Simulation summary

We ran PBEsol ΔSCF on r2SCAN geometries on Ag at the Zn position complexed with Al at the Zn position (Ag_Zn–Al_Zn) in zincblende ZnS (charge 0, atom: S with 1 Al at 2.23 Å, 2 Zn at 2.34 Å and 1 Ag at 2.51 Å, 2.2 Å from the defect) (remark: such values missed their lab check, which had only other elements) and found that its S 2p core-level binding energy shift from the defect-free crystal is 0.03 eV.